| Formula | Symmetry | System | Functional | Remark | Result | measured |
|---|---|---|---|---|---|---|
| Cs2Sn2Cl3Br3 | Pmm2 | - | DFT-PBEsol | doubtful: the result may have an error that comes from the set-up or the analysis | CBM effective mass 0.22 m_e | - |
| Pb2GeSn | P3m1 | - | DFT-r2SCAN | - | density of states N(E) averaged over approximately EF ± 0.2 eV 0.183 states/eV per atom | - |
| ordered In0.5Ga0.5P0.5As0.5 | Pmm2, orthorhombic | - | revPBE | - | calculated electronic band gap 0.43 eV | - |
| Ga3PAsSb | Imm2 | - | PET-MAD-S 1.6+D3(BJ) (machine-learned potential) | - | softest optical mode frequency at q = 0 (negative if unstable) 66.75 1/cm | - |
| GeMo3C3Sn | P3m1, trigonal | pressurized to 20 GPa | DFT-PBEsol | - | density of states N(E) averaged over approximately EF ± 0.2 eV 0.535 states/eV per atom | - |
| MgHgZnS3 | P3m1, trigonal | - | DFT-PBE | doubtful: it includes the strain energy of another functional's geometry | enthalpy of formation -0.60 eV/atom | - |
| rock-salt TiN | Fm-3m | - | DFT-PBEsol | - | density of states N(E) averaged over approximately EF ± 0.2 eV 0.403 states/eV per atom; mean carrier speed at the Fermi energy 7.337 10⁵ m/s | - |
| AuTlAsCl | P3m1, trigonal | - | DFT-r2SCAN | doubtful | mean carrier speed at the Fermi energy 3.188 10⁵ m/s | - |
| AlCu | R-3m | -1% biaxial strain in the (0001) plane | MACE-MPA-0 (machine-learned potential) | - | strain energy 1.698 meV per atom; mean in-plane normal stress in the tension-positive convention -2.038 GPa | - |
| LiSbS3 | R3c, rhombohedral | - | DFT-PBE | - | enthalpy of formation -0.36 eV/atom | - |
| ZnO | F-43m | - | DFT (LDA) | - | Voigt–Reuss–Hill shear modulus 39.70 GPa; Young's modulus (Voigt–Reuss–Hill average) 109.9 GPa; single-crystal elastic constant C11 183.8 GPa; single-crystal elastic constant C12 145.5 GPa; single-crystal elastic constant C44 64.40 GPa | ZnO (P63mc): shear modulus = 44.3 GPa, Young's modulus = 120 GPa (303 K) |
| BaMnSn2 | I4/mmm, tetragonal | - | PET-OMat-S (machine-learned potential) | - | Voigt–Reuss–Hill shear modulus 14.45 GPa; Young's modulus (Voigt–Reuss–Hill average) 37.59 GPa; Poisson's ratio (Voigt–Reuss–Hill average) 0.301; polycrystalline longitudinal elastic wave velocity vl 3.004 km/s; transverse wave speed cT in a polycrystalline solid 1.604 km/s; Debye temperature from elastic constants 168.4 K | - |
| SiGa | Fm-3m, cubic | - | DFT-PBE | - | V/N 18.3 A^3/atom | - |
| Ru2CoPdSi8 | R3m, rhombohedral | - | vdW-DF-C09 | - | enthalpy of formation -0.30 eV/atom | - |
| Ni | - | - | DFT (LDA) | - | net spin moment 0.63 μ_B/atom | saturation moment per atom = 0.606 μB (extrapolated to 0 K) |
| ordered W0.5Mo0.5S2 | - | free-standing 2D crystal, uniaxial ΔL/L0 = +1.5% along the in-plane direction orthogonal to a shortest lattice vector | DFT-PBEsol | - | E_vac − E_VBM 5.85 eV | - |